First-principles data

formula, symmetry, theory, result
La3Ge3Si, Imm2, DFT (r2SCAN), average QTAIM atomic volume of La 24.7 Å3; average QTAIM atomic volume of Ge 26.6 Å3; average QTAIM atomic volume of Si 22.3 Å3
ZrSnS3, P21/m, r²SCAN+rVV10, average QTAIM atomic volume of Zr 12.8 Å3; average QTAIM atomic volume of Sn 22.2 Å3; average QTAIM atomic volume of S 28.4 Å3
orthorhombic neodymium pentaphosphate, -, DFT (r2SCAN), average QTAIM atomic volume of Nd 16.1 Å3; average QTAIM atomic volume of P 2.9 Å3; average QTAIM atomic volume of O 16.2 Å3
Li2AgCl3, Fdd2, DFT (r2SCAN), average QTAIM atomic volume of Li 3.6 Å3; average QTAIM atomic volume of Ag 24.1 Å3; average QTAIM atomic volume of Cl 34.1 Å3
Yb4As2O, I4/mmm, DFT (r2SCAN), average QTAIM atomic volume of Yb 17.0 Å3; average QTAIM atomic volume of As 36.7 Å3; average QTAIM atomic volume of O 12.2 Å3
intermetallic Pd4GaBi, Pmna, DFT (r2SCAN), average QTAIM atomic volume of Pd 17.4 Å3; average QTAIM atomic volume of Ga 12.6 Å3; average QTAIM atomic volume of Bi 21.4 Å3
strontium lead platinum oxide SrPb2PtO6, P21/c, DFT (r2SCAN), average QTAIM atomic volume of Sr 17.0 Å3; average QTAIM atomic volume of Pb 19.2 Å3; average QTAIM atomic volume of Pt 12.0 Å3; average QTAIM atomic volume of O 13.0 Å3
intermetallic TaV6Ru5, Immm, DFT (r2SCAN), average QTAIM atomic volume of Ta 15.9 Å3; average QTAIM atomic volume of V 9.7 Å3; average QTAIM atomic volume of Ru 18.0 Å3
intermetallic LaCo2In5, Immm, DFT (r2SCAN), average QTAIM atomic volume of La 25.4 Å3; average QTAIM atomic volume of Co 17.1 Å3; average QTAIM atomic volume of In 22.9 Å3
intermetallic MnGa4, Im-3m, DFT (r2SCAN), average QTAIM atomic volume of Mn 12.4 Å3; average QTAIM atomic volume of Ga 18.5 Å3
copper tin sulfide CuSn4S8, F-43m, DFT (r2SCAN), average QTAIM atomic volume of Cu 14.7 Å3; average QTAIM atomic volume of Sn 15.3 Å3; average QTAIM atomic volume of S 26.7 Å3
calcium magnesium fluoride CaMg2F6, C2/m, DFT (r2SCAN), average QTAIM atomic volume of Ca 12.2 Å3; average QTAIM atomic volume of Mg 4.5 Å3; average QTAIM atomic volume of F 16.0 Å3
intermetallic Ca2MgSn, P4/mmm, DFT (r2SCAN), average QTAIM atomic volume of Ca 16.2 Å3; average QTAIM atomic volume of Mg 28.9 Å3; average QTAIM atomic volume of Sn 52.2 Å3
barium aluminum silicide Ba4Al3Si5, P-6m2, DFT (r2SCAN), average QTAIM atomic volume of Ba 28.9 Å3; average QTAIM atomic volume of Al 15.0 Å3; average QTAIM atomic volume of Si 33.3 Å3
sodium aluminum chromium selenide Na3AlCr2Se6, C2/m, DFT (r2SCAN), average QTAIM atomic volume of Na 9.4 Å3; average QTAIM atomic volume of Al 5.6 Å3; average QTAIM atomic volume of Cr 10.9 Å3; average QTAIM atomic volume of Se 32.3 Å3
titanium vanadium boride Ti4VB6, Cmmm, DFT (r2SCAN), average QTAIM atomic volume of Ti 9.6 Å3; average QTAIM atomic volume of V 8.7 Å3; average QTAIM atomic volume of B 10.0 Å3
Ca3Zn2Sn, Cmmm, DFT (r2SCAN), average QTAIM atomic volume of Ca 15.3 Å3; average QTAIM atomic volume of Zn 33.2 Å3; average QTAIM atomic volume of Sn 42.1 Å3
Mg16Al12Si, Cm, DFT (r2SCAN), average QTAIM atomic volume of Mg 8.1 Å3; average QTAIM atomic volume of Al 33.3 Å3; average QTAIM atomic volume of Si 36.6 Å3
Ti6GeSi2, P-62m, DFT (r2SCAN), average QTAIM atomic volume of Ti 12.1 Å3; average QTAIM atomic volume of Ge 22.9 Å3; average QTAIM atomic volume of Si 23.8 Å3
intermetallic CaAu5In2, Immm, DFT (r2SCAN), average QTAIM atomic volume of Ca 13.9 Å3; average QTAIM atomic volume of Au 24.3 Å3; average QTAIM atomic volume of In 19.3 Å3
La2Pd3Ge2, C2/m, DFT (r2SCAN), average QTAIM atomic volume of La 21.9 Å3; average QTAIM atomic volume of Pd 20.7 Å3; average QTAIM atomic volume of Ge 19.5 Å3
neodymium oxyselenide, P-3m1, DFT (r2SCAN), average QTAIM atomic volume of Nd 17.8 Å3; average QTAIM atomic volume of O 15.3 Å3; average QTAIM atomic volume of Se 31.8 Å3
lanthanum cobalt silver nitride La6CoAg2N, P21/c, DFT (r2SCAN), average QTAIM atomic volume of La 27.4 Å3; average QTAIM atomic volume of Co 24.8 Å3; average QTAIM atomic volume of Ag 36.4 Å3; average QTAIM atomic volume of N 16.0 Å3
titanium disulfide, P63/mmc, r²SCAN+rVV10, average QTAIM atomic volume of Ti 8.6 Å3; average QTAIM atomic volume of S 27.4 Å3
intermetallic Sr2Au3Zn4Al, P-4m2, DFT (r2SCAN), average QTAIM atomic volume of Sr 18.9 Å3; average QTAIM atomic volume of Au 28.3 Å3; average QTAIM atomic volume of Zn 17.5 Å3; average QTAIM atomic volume of Al 16.2 Å3
intermetallic HfNiIrZn, I-4m2, DFT (r2SCAN), average QTAIM atomic volume of Hf 12.1 Å3; average QTAIM atomic volume of Ni 13.3 Å3; average QTAIM atomic volume of Ir 21.1 Å3; average QTAIM atomic volume of Zn 11.9 Å3
intermetallic Zn8Al, I4/mmm, DFT (r2SCAN), average QTAIM atomic volume of Zn 14.8 Å3; average QTAIM atomic volume of Al 12.5 Å3
intermetallic NbPdGa2, P4/mmm, DFT (r2SCAN), average QTAIM atomic volume of Nb 16.3 Å3; average QTAIM atomic volume of Pd 16.6 Å3; average QTAIM atomic volume of Ga 14.3 Å3
intermetallic Ga7Al3, C2/m, DFT (r2SCAN), average QTAIM atomic volume of Ga 18.3 Å3; average QTAIM atomic volume of Al 14.0 Å3
C24H24Cl6Sb, P-1, r²SCAN+rVV10, average QTAIM atomic volume of C 10.0 Å3; average QTAIM atomic volume of Sb 12.1 Å3; average QTAIM atomic volume of H 6.4 Å3; average QTAIM atomic volume of Cl 31.4 Å3
intermetallic Sr5Zn2Bi5, C2/m, r²SCAN+rVV10, average QTAIM atomic volume of Sr 21.8 Å3; average QTAIM atomic volume of Zn 22.9 Å3; average QTAIM atomic volume of Bi 47.8 Å3
NiTeO2, P1, r²SCAN+U, average QTAIM atomic volume of Ni 11.8 Å3; average QTAIM atomic volume of Te 26.8 Å3; average QTAIM atomic volume of O 13.9 Å3